DFT results

AlH(CH3) adsorbed on Al/Ir-terminated IrAl(110) by RPBE//rev-vdW-DF2 (remark: the same calculation in rev-vdW-DF2 missed its lab check; a bond is so stretched that an adsorbate may be little more than its pieces) => formation energy (against Al(s) and CH4(g)) -1.44 eV
single Mo adatom on Ru(0001) with Pt in a quarter of its top layer by r2SCAN+rVV10 (remark: the program warned about an electronic state; the added element's arrangement is assumed) => distance to the nearest Ru atom (at the easiest hop's saddle) 2.14 Å, height above the clean surface's outermost atom (at the easiest hop's saddle) 1.70 Å, Bader charge (at the easiest hop's saddle) 0.61 e, magnitude of its Hirshfeld spin moment (at the easiest hop's saddle) 0.00 μB
cluster of 6 W atoms on the bare TaC(100) surface, non-reacted adsorption configuration by r2SCAN+rVV10 (remark: this method missed its lab check; a larger cell may hold a lower, longer shape) => energy of the heaped or upright form less the flat-lying form 0.63 eV
a 4-atom In cluster on bare TiN(100), lowest form found, unreacted with the surface by RPBE (remark: the same calculation in r2SCAN+rVV10 missed its lab check) => binding energy per atom against isolated adatoms (positive if bound) 0.56 eV, binding energy per atom against free atoms (positive if bound) 1.69 eV, energy to split into adsorbed clusters of 2 and 2 atoms 0.83 eV
amorphous InGaZnO4 with 6.9 OH per nm², O atom (in CO2; bonded to C, and to In of the surface) of reacted CO2 (turned into CHO3 (with OH from the slab, on In and Zn)), coverage 0.86 per nm² by HSE06 ΔSCF on r2SCAN+rVV10 geometries (remark: its lab check passed, but had no case like this; one small patch, and a learned potential made the glass; the surface is metastable, as it has a lower form; other products may be lower) => core-level O 1s binding energy (from the vacuum level of the adsorbate-free surface, calibrated to one measured line) 537.07 eV, core-level O 1s binding-energy shift (relative to the substrate's own line) 2.53 eV
acidic Si–O hydrolysis (cluster: Si(CH3)2(OH)-OSi(OH)3, model for: low-k SiCOH, etchant: aq. H3O⁺), microsolvated by 3 extra waters, 1 mol/L etchant, associative route by ωB97M-V/C-PCM//B3LYP-D4 (remark: this method missed its lab check; the change with temperature is unreliable; probably too high, as the hydronium must stay beside the bond) => log10 of the Eyring rate per bond in s⁻¹ (80 °C, 1 mol/L of etchant) -2.6, log10 of the Eyring rate per bond in s⁻¹ (160 °C, 1 mol/L of etchant) -1.6
electron-induced heterolytic cleavage SiOClBr → SiClBr⁺ + O⁻ in the gas phase by CCSD(T)//ωB97X-D3(BJ) (remark: not checked against measurements) => thermochemical threshold energy at 0 K 13.50 eV
α-cristobalite SiO2(101) surface with 2.4 OSi(CH3)3 and 2.4 OH groups per nm², Al atom (bonded to O and 2 C, and to O of the surface) of intact adsorbed AlMe2(OiPr), adsorbed at an areal density of 0.61/nm² by HSE06 ΔSCF on r2SCAN+rVV10 geometries (remark: its lab check passed, but had no case like this; one of several forms of this termination; its calibration, in a metal, may not carry over) => core-level Al 2p3/2 binding energy (from the vacuum level of the adsorbate-free surface, calibrated to one measured line) 77.48 eV
a-InGaZnO (In:Ga:Zn = 1:2:1), Ga atom (bonded to 4 O; 3.63 Å from the defect) at interstitial H (charge -1; as H on metal; nearest metals Zn at 1.5 Å, Ga at 2.1 Å, In at 3.3 Å, Zn at 3.4 Å and Ga at 3.5 Å) by r2SCAN (remark: not checked against measurements; a learned potential made the glass; usually not the lowest form at this charge; includes a lasting rearrangement of the glass; without the cell's charged background, about 0.2 eV higher per unit of positive charge; with the core hole its sign may differ) => initial-state Ga 1s binding-energy shift (relative to its element's mean in the defect-free film) 0.53 eV, initial-state Ga 1s binding-energy shift (relative to the same atom without the defect) 0.21 eV
zinc blende Al0.75Sc0.25N doped with Si on 18.8% of cation sites, charge-compensated by cation vacancies on 6.25% of cation sites, unstressed, disorder represented by a single Al24Sc12Si9N48 quasirandom cell by PBEsol (remark: not checked against measurements) => lattice constant a 4.435 Å
H3O⁺-assisted hydrolysis of the Nb–N bond of NbO(OH)2-NHNbO(OH)2 (a model cluster for the oxidized niobium nitride surface) in water, hydrolysis in 1 M etchant with 3 extra explicit solvent waters by B3LYP-D4/C-PCM (remark: this method missed its lab check; rough, as its top isn't a saddle; the metal has fewer neighbors than in many solids, so may react far more easily than its film; the metal may hold too few waters; ωB97M-V's barriers on metals are below measured ones; forms with a further bridge, which can be much lower, were left out) => Gibbs energy rise at 25 °C (between the two points that set ωB97M-V's barrier) 22.8 kJ/mol
O_i in a-In-Ga-Zn-O (In:Ga:Zn = 2:1:2), at a site where it rests at charge 0 as a peroxide ion, with O bonded to Ga at 1.93 Å, In at 2.32 Å, In at 2.50 Å, and O bonded to Ga at 1.99 Å, Zn at 2.05 Å, Fermi level at the conduction band minimum, against ½O2 by r2SCAN (remark: a learned potential made the glass; not checked against measurements, and a related check on crystals missed; a single hole may be bound too weakly; one site in one model; includes a lasting rearrangement of the glass) => formation energy (charge -1) 0.39 eV
bare monoclinic WO3(001), reaction MoO2Cl2 → MoO2Cl* + Cl* (dissociative adsorption), 1.08 nm² surface cell by r2SCAN+rVV10 => length of the new Mo-O bond in the product 1.84 Å, length of the new Cl-W bond in the product 2.41 Å
layer of atomic H on the Rh(111) surface, 14.2 H/nm² by rev-vdW-DF2 (remark: this method missed its lab check on pure metals) => mean adsorption energy per H atom (H taken from gaseous ½ H2, negative if exothermic) -0.49 eV
MoH2 + H → MoH + H2 reaction with all species adsorbed on Mo(111) by RPBE//rev-vdW-DF2 (remark: the top lies below the separated reactants or products) => activation barrier from the separately adsorbed reactants 0.99 eV
m-HfO2 (101) twin boundary by r2SCAN (remark: not checked against measurements) => work of separation 3.02 J/m²